First-principles data

orthorhombic Sr$_{3}$CuAu$_{2}$ in #62; DFT-r2SCAN; ρ: 6.81 g/cc; decomposition energy ΔE$_{d}$ (compound minus competing phases): 7 meV atom⁻¹; crystal binding energy relative to isolated atoms: 3.26 eV/atom; electronic density of states at the Fermi level N(E$_{F}$): 0.45 per eV per atom
orthorhombic ordered In$_{0.5}$Ga$_{0.5}$AlO$_{3}$ in #33, (111) face; DFT-r2SCAN (remark: perhaps lowered by a distortion); surface energy γ: 1.67 J/m^2
YIn15Te8Se16 in Cm; HSEsol; heat of formation: -0.62 eV/atom
monoclinic Na$_{2}$SnSe$_{3}$ in #14; DFT-PBEsol; calculated minimum direct band gap: 1.31 eV
cubic perovskite cesium calcium bromide; r²SCAN+rVV10; net magnetic moment μ: 0.00 Bohr magnetons per atom
trigonal In$_{3}$PS$_{3}$ in #156; r²SCAN+rVV10; heat of formation: -0.61 eV/atom
monoclinic Bi$_{2}$(SeO$_{3}$)$_{2}$(SeO$_{4}$) in #15, (310) face; r²SCAN+rVV10 (remark: about 0.6 eV more on a face of like energy); depth of the conduction band minimum below the vacuum level in semilocal DFT: 2.69 eV; semilocal ionisation potential IP = E$_{vac}$ − E$_{V}$: 6.71 eV
orthorhombic YSI in #59; optB86b-vdW; net magnetic moment μ: 0.00 Bohr magnetons per atom
orthorhombic LaNi$_{2}$Al$_{5}$ in #71; DFT-r2SCAN; heat of formation: -0.64 eV/atom
hexagonal ordered In$_{0.25}$Ga$_{0.75}$Te in #186; DFT-HSE06; calculated minimum direct band gap: 1.19 eV; bandgap calculated with spin–orbit coupling (SOC): 0.80 eV
Hf3Ge2 in P4/mbm, interstitial O; DFT-r2SCAN; binding energy of a single interstitial O atom: 4.61 eV; relaxation volume of one O interstitial: 1.9 Å3; change in total magnetic moment of the cell on adding one O atom: 0.00 μ_B
tetragonal Rh$_{2}$Be$_{2}$Zn in #127, (210) face; the study of adsorption in HSE06+D4 (starting from r²SCAN's structures); adsorption energy ΔE_H calculated with HSE06+D4: -0.87 eV; HSE06-D4 adsorption energy of CO: -2.28 eV; HSE06-D4 adsorption energy of H relative to that of CO: 1.41 eV
monoclinic FeAsTe in #14; r²SCAN+rVV10; ρ: 8.07 g/cc; decomposition energy ΔE$_{d}$ (compound minus competing phases): -18 meV atom⁻¹; crystal binding energy relative to isolated atoms: 3.65 eV/atom [measured: density 7.98 g/cm³ (arsenopyrite type, 298 K, X-ray density)]
hexagonal Ti$_{3}$Co$_{2}$Ga$_{3}$ in #189; DFT-r2SCAN; average volume per atom: 14.2 Å³/atom
tephroite (manganese orthosilicate); r²SCAN+U; net magnetic moment μ: 0.00 Bohr magnetons per atom
tetragonal HfPd$_{4}$In$_{3}$ in #139, (116) face; DFT-r2SCAN; work function Φ: 4.09 eV
monoclinic Gd$_{7}$V$_{8}$MoF$_{48}$ in #12; r²SCAN+U; heat of formation: -3.64 eV/atom
Cs2MgBr4 in I4/mmm; DFT-r2SCAN; net magnetic moment μ: 0.00 Bohr magnetons per atom
monoclinic CaGeSe$_{2}$ in #6; r²SCAN+rVV10; net magnetic moment μ: 0.00 Bohr magnetons per atom
tetragonal Ni$_{6}$InAs in #123; DFT-r2SCAN; calculated band-gap energy: 0.00 eV
PuNi2Ga in Pmma, (001) surface; r²SCAN+rVV10; work function Φ: 3.55 eV
Ir3Zn in P63/mmc, (10-10) surface; DFT-r2SCAN; work function Φ: 5.04 eV
orthorhombic Hg$_{2}$CdTe$_{2}$Se in #36; r²SCAN+rVV10; ρ: 7.20 g/cc; decomposition energy ΔE$_{d}$ (compound minus competing phases): 36 meV atom⁻¹; crystal binding energy relative to isolated atoms: 2.07 eV/atom
MgAl2Ge2 in P-3m1; DFT-r2SCAN; ρ: 3.77 g/cc; decomposition energy ΔE$_{d}$ (compound minus competing phases): -31 meV atom⁻¹; electronic density of states at the Fermi level N(E$_{F}$): 0.09 per eV per atom